formula  system  functional  remark  thermochemical threshold at 0 K [eV]
reaction SnF2(g) + e⁻ → SnF⁺(g) + F(g) + 2e⁻  -  PBE0-D3(BJ)//ωB97X-D3(BJ)  not checked against measurements  12.38
gas-phase dissociative electron attachment e⁻ + Hf(NMe2)2(NEtMe) → Hf(NMe2)(NEtMe)⁻ + NMe2  -  ωB97M-V//ωB97X-D3(BJ)  not checked against measurements  3.73
gas-phase negative ion formation via e⁻ + SeH(NCO) → Se(NCO)⁻ + H  -  ωB97M-V//ωB97X-D3(BJ)  not checked against measurements  0.40
reaction ZrCl3Br(g) + e⁻ → ZrCl2Br⁺(g) + Cl(g) + 2e⁻  -  PBE0-D3(BJ)//ωB97X-D3(BJ)  not checked against measurements  12.60
the gas-phase ion-pair formation e⁻ + InH(NH3) → In(NH3)⁺ + H⁻ + e⁻  -  r²SCAN-D4//ωB97X-D3(BJ)  not checked against measurements  6.86
the gas-phase ion-pair formation e⁻ + As(NH2)2 → As(NH2)⁺ + NH2⁻ + e⁻  -  ωB97M-V//ωB97X-D3(BJ)  not checked against measurements  9.61
gas-phase dissociative ionization e⁻ + Zn(dmae) → Zn + dmae⁺ (rearranged) + 2 e⁻  dmae: 2-dimethylaminoethoxo  ωB97M-V//ωB97X-D3(BJ)  not checked against measurements  6.45
gas-phase dissociative electron attachment e⁻ + SiMe2Br2 → SiMe2Br⁻ + Br  -  B2GP-PLYP-D3(BJ)//ωB97X-D3(BJ)  not checked against measurements  2.53
the gas-phase dissociative electron attachment e⁻ + AlCl(SMe) → AlCl⁻ + SMe  -  ωB97M-V//ωB97X-D3(BJ)  not checked against measurements  1.59
gas-phase EI fragmentation pathway B(OH)3 + e⁻ → [B(OH)2]⁺ + OH + 2e⁻  -  r²SCAN-D4//ωB97X-D3(BJ)  not checked against measurements  12.94
electron-impact ion-pair formation from gas-phase WF6 giving WF5⁺ and F⁻  -  ωB97M-V//ωB97X-D3(BJ)  not checked against measurements  10.76
gas-phase ion-pair formation e⁻ + NC4H8 → C4H7N⁺ (SMILES C1=NCCC1) + H⁻ + e⁻  parent molecule: the neutral radical of the pyrrolidino ligand  r²SCAN-D4//ωB97X-D3(BJ)  not checked against measurements  9.68